| crystal | case | functional | remark | thermodynamic charge transition level ε(+1/0) above the valence-band maximum of bixbyite In2O3 [eV] | transition level below conduction band of bixbyite In2O3 (+1/0) [eV] | trap energy ET − EV for the +1/0 transition, with respect to the a-Al2O3 valence band [eV] | Ec − E(+1/0), amorphous Al2O3 [eV] |
|---|---|---|---|---|---|---|---|
| near-interfacial O_i defect in a heterostructure of a-Al2O3 on bixbyite In2O3(001) | d = 1.9 Å from interface 2 into a-Al2O3, first shell: 2 Al / 1 In (charge +2), 4 Al (charge -2) | HSE06 | one site in one model; the defect moves or rebonds away from this site; its depth differs with its charge; this method missed its lab check | 1.06 | 1.54 | 0.67 | 4.77 |